KFe2Al3Te2 (P2/c, monoclinic)
functional: DFT-r2SCAN
density: 4.57 g/cm³
energy above competing phases: 243 meV/atom
cohesive energy: 3.55 eV/atom
states at Fermi level: 0.18 per eV per atom

AsOCl (P2_12_12_1, orthorhombic)
functional: r2SCAN+rVV10
density: 3.43 g/cm³
energy above competing phases: -11 meV/atom
cohesive energy: 3.54 eV/atom

GeSiAs2 (Pm)
functional: DFT-r2SCAN
density: 2.37 g/cm³
energy above competing phases: 32 meV/atom
cohesive energy: 3.62 eV/atom

α-GaO(OH) (Pnma)
functional: DFT-r2SCAN
density: 5.18 g/cm³
energy above competing phases: -14 meV/atom
cohesive energy: 4.41 eV/atom
expt.: density = 5.23 g/cm³ (orthorhombic, 298 K)